## HfZrSi2, (100) film, about 11 Å thick (on the ordered crystal's own axes), with Nb for the outermost Zr
PBE results
average DOS within approximately ±0.2 eV of the Fermi level: 0.487 states/eV per atom

## GeGa2Te4 (R3m)
r2SCAN results
remark: doubtful
average DOS within approximately ±0.2 eV of the Fermi level: 0.229 states/eV per atom